Q: What does SevenNet-0 (machine-learned potential) give for Cs2FeCdC6N6 [Fm-3m] (-2.4% biaxial strain in the (001) plane)?
A: The energy relative to the unstrained cell is 6.357 meV/atom and the mean in-plane stress, positive in tension is -2.489 GPa.

Task: estimate the PET-MAD-S 1.6 (machine-learned potential) result for wurtzite boron phosphide.
Answer: elastic constant C44 133.6 GPa

Q: What does r2SCAN+rVV10 give for Sn2S3Se [Cm] (at 1.5 GPa)?
A: The calculated smallest direct gap is 1.104 eV.

Q: What does r2SCAN give for In2Ga3AlP6 [P3m1]?
A: The density is 4.081 g/cm³, the mean distance to the nearest neighbour is 2.395 Å, the lattice constant a is 3.951 Å, the lattice constant c is 19.62 Å and the mean distance from the P site to its 4 nearest neighbours is 2.432 Å.

Task: estimate the r2SCAN+rVV10 result for a sheet of LaOBiS<sub>2</sub> (strained +2% along both in-plane axes).
Answer: calculated band gap 1.18 eV

Task: estimate the LAK result for a sheet of Ge<sub>2</sub>SSe (uniaxial strain of +4% parallel to the shortest primitive vector, no Poisson relaxation) (remark: doubtful).
Answer: ionization energy 4.70 eV

Task: estimate the HSE06 result for In2PAs [P-4m2].
Answer: calculated smallest direct gap 0.740 eV

Task: estimate the HSE06 result for MgGeSSe [R3m].
Answer: calculated band gap 1.36 eV